r2SCAN run on Ca2Sc2CAs2 [P-6m2], +1.2% uniaxial strain along [0001] finished: strain energy Es = 1.247 meV atom⁻¹, σ_uniaxial (tensile > 0) = 1.462 GPa
GFN1-xTB (tight binding) run on α-Ga₂O₃ [R-3c], biaxial ε∥ = +0.5%, (0001) plane finished: strain energy Es = 0.484 meV atom⁻¹, average in-plane stress (tensile positive) = 1.468 GPa
GFN1-xTB (tight binding) run on 4H-SiC [P6₃mc], biaxial ε∥ = +0.5%, (10-10) plane finished: strain energy Es = 0.793 meV atom⁻¹, average in-plane stress (tensile positive) = 2.243 GPa
GFN1-xTB (tight binding) run on Ga₆P₅As [P3m1], biaxial ε∥ = -1%, (0001) plane finished: strain energy Es = 2.229 meV atom⁻¹, average in-plane stress (tensile positive) = -1.605 GPa
PET-OMat-S (machine-learned potential) run on zinc blende InAs, (001) plane strained biaxially by +2%, remaining dimensions unchanged finished: strain energy Es = 7.748 meV atom⁻¹, average in-plane stress (tensile positive) = 1.969 GPa
GFN1-xTB (tight binding) run on MnP-type NiSi [Pnma], -1% biaxial strain in the (001) plane (remark: doubtful: it relaxed to a cell whose proportions differ from the given one's by over 8%) finished: strain energy Es = 1.158 meV atom⁻¹, average in-plane stress (tensile positive) = -1.116 GPa
PET-MAD-S 1.6 (machine-learned potential) run on Ti₂NbN₃ [Immm], biaxial ε∥ = -2%, (100) plane finished: strain energy Es = 12.03 meV atom⁻¹, average in-plane stress (tensile positive) = -10.12 GPa
PET-OMat-S (machine-learned potential) run on Ga₂AlPAs₂ [Imm2], (001) plane strained biaxially by +1%, remaining dimensions unchanged finished: strain energy Es = 2.138 meV atom⁻¹, average in-plane stress (tensile positive) = 1.473 GPa
PBEsol+D3(BJ) run on RbCaInP₂ [P-4m2], (001) plane strained biaxially by +2.4%, remaining dimensions unchanged finished: strain energy Es = 7.956 meV atom⁻¹, average in-plane stress (tensile positive) = 1.710 GPa
PBEsol run on Sc₂TaNbO₈ [P2], [100] axis strained uniaxially by -1.2% finished: strain energy Es = 0.880 meV atom⁻¹, σ_uniaxial (tensile > 0) = -1.801 GPa
rVV10 run on HfO2 [P42/nmc], +1% biaxial strain in the (001) plane finished: strain energy Es = 3.709 meV atom⁻¹, average in-plane stress (tensile positive) = 5.403 GPa
PET-MAD-S 1.6 (machine-learned potential) run on Ga₃AlN₄ [P3m1], biaxial ε∥ = +2%, (0001) plane finished: strain energy Es = 11.68 meV atom⁻¹, average in-plane stress (tensile positive) = 8.157 GPa
GFN1-xTB (tight binding) run on CuPt-ordered In2PAs [R3m], +1% uniaxial strain along [0001], other dimensions held finished: strain energy Es = 0.808 meV atom⁻¹, σ_uniaxial (tensile > 0) = 0.944 GPa
MACE-MPA-0 (machine-learned potential) run on Zn5S3SeTe [R3m], -3.6% biaxial strain in the (0001) plane finished: strain energy Es = 22.35 meV atom⁻¹, average in-plane stress (tensile positive) = -4.642 GPa
RPBE run on TiPtSi [F-43m], [001] axis strained uniaxially by +1% finished: strain energy Es = 0.650 meV atom⁻¹, σ_uniaxial (tensile > 0) = 1.194 GPa
MACE-MPA-0 (machine-learned potential) run on skutterudite RhSb₃, biaxial ε∥ = +2.4%, (001) plane finished: strain energy Es = 18.23 meV atom⁻¹, average in-plane stress (tensile positive) = 4.469 GPa
PET-OMat-S (machine-learned potential) run on Li₂CoGeO₄ [P2/m], +2% [010] uniaxial strain, lateral dimensions fixed finished: strain energy Es = 3.141 meV atom⁻¹, σ_uniaxial (tensile > 0) = 5.399 GPa
PBE run on In₃GaO₆ [R3], [0001] axis strained uniaxially by -1.2% finished: strain energy Es = 1.110 meV atom⁻¹, σ_uniaxial (tensile > 0) = -2.033 GPa
revPBE+D3(BJ) run on Na₄BrCl₃ [Pm-3m], biaxial ε∥ = +1.5%, (001) plane finished: strain energy Es = 2.150 meV atom⁻¹, average in-plane stress (tensile positive) = 0.964 GPa
LDA run on Cu₂In₂SSe₃ [C2], biaxial ε∥ = +1.5%, (100) plane finished: strain energy Es = 2.003 meV atom⁻¹, average in-plane stress (tensile positive) = 0.989 GPa
r2SCAN run on SnGe₃Se₄ [C2/m], biaxial ε∥ = +0.5%, (001) plane finished: strain energy Es = 0.336 meV atom⁻¹, average in-plane stress (tensile positive) = 0.520 GPa
PBE run on GaAl₂Sb₂As [P3m1], biaxial ε∥ = +2%, (10-10) plane finished: strain energy Es = 6.496 meV atom⁻¹, average in-plane stress (tensile positive) = 1.916 GPa
SevenNet-0 (machine-learned potential) run on BiInSe₃, two-dimensional structure, +2.4% in-plane uniaxial strain perpendicular to the shortest lattice vector finished: strain energy Es = 2.372 meV atom⁻¹, uniaxial stress as force per unit width (positive for tension) = 1.042 N/m
MACE-MPA-0 (machine-learned potential) run on alpha-AgSbS2 [C2/c], +0.75% uniaxial strain along [001] finished: strain energy Es = 0.130 meV atom⁻¹, σ_uniaxial (tensile > 0) = 0.224 GPa
PBE+D3 run on MgGeN₂ [P3m1], +1.6% [0001] uniaxial strain, lateral dimensions fixed finished: strain energy Es = 2.567 meV atom⁻¹, σ_uniaxial (tensile > 0) = 4.350 GPa
EAM (force field) run on tetrataenite (NiFe), [100] axis strained uniaxially by +1% finished: strain energy Es = 0.695 meV atom⁻¹, σ_uniaxial (tensile > 0) = 2.086 GPa
MACE-MPA-0 (machine-learned potential) run on HgZn₃S₂Se₂ [Cm], [100] axis strained uniaxially by -0.75% finished: strain energy Es = 0.313 meV atom⁻¹, σ_uniaxial (tensile > 0) = -0.568 GPa
PBEsol run on Hg₄Se₃S [P-43m], (001) plane strained biaxially by +2.4%, remaining dimensions unchanged finished: strain energy Es = 10.41 meV atom⁻¹, average in-plane stress (tensile positive) = 2.388 GPa
PET-OMat-S (machine-learned potential) run on TiMo [Cmmm], +1% biaxial strain in the (001) plane finished: strain energy Es = 2.024 meV atom⁻¹, average in-plane stress (tensile positive) = 2.048 GPa
PBEsol run on Cs₂SbCl₆ [I4₁/amd], biaxial ε∥ = -3%, (100) plane finished: strain energy Es = 4.389 meV atom⁻¹, average in-plane stress (tensile positive) = -0.768 GPa
PBEsol run on Au₂Ag₇Sn₃ [Amm2], +1.2% shear, axes [010] and [100] finished: strain energy Es = 0.032 meV atom⁻¹, shearing stress (τ) = -0.009 GPa
PET-OMat-S (machine-learned potential) run on FeCoPtNi [Pmmm], +1.8% shear, axes [001] and [010] finished: strain energy Es = 1.599 meV atom⁻¹, shearing stress (τ) = 2.306 GPa